Computed values

TaNb4Ga3 [I4/mcm] | r2SCAN meta-GGA | unscreened Drude ħω_p 2.60 eV | minimum unscreened plasma energy over polarizations 1.93 eV | lowest-energy plasmon 19.66 eV | opaque-surface solar absorptance α_sol 43 % | visible transmittance T_vis at a film thickness of 10 nm 18 % | bandwidth of hyperbolic dispersion 0.00 eV
Y5Rh2Pt2 [Cmce] | r2SCAN meta-GGA | unscreened Drude ħω_p 2.30 eV | minimum unscreened plasma energy over polarizations 2.20 eV | lowest-energy plasmon 11.01 eV | plasmonic quality factor −ε1/ε2 at 633 nm 0.16 | opaque-surface solar absorptance α_sol 42 % | visible transmittance T_vis at a film thickness of 10 nm 27 %
Zr4GeC2Bi [P-6m2] | r2SCAN meta-GGA | unscreened Drude ħω_p 5.05 eV | minimum unscreened plasma energy over polarizations 2.69 eV | lowest-energy plasmon 18.28 eV | opaque-surface solar absorptance α_sol 42 % | visible transmittance T_vis at a film thickness of 10 nm 27 % | bandwidth of hyperbolic dispersion 0.00 eV
Ca2Ag4Ga3Sn [P-4m2] | r2SCAN meta-GGA | unscreened Drude ħω_p 5.49 eV | minimum unscreened plasma energy over polarizations 3.09 eV | lowest-energy plasmon 11.00 eV | plasmonic quality factor −ε1/ε2 at 633 nm 1.2 | opaque-surface solar absorptance α_sol 28 % | visible transmittance T_vis at a film thickness of 10 nm 37 %